Computed values

## alumotantite (aluminum tantalate), (010) surface, film thickness 5.7 Å
GGA-PBE results
EA: 3.03 eV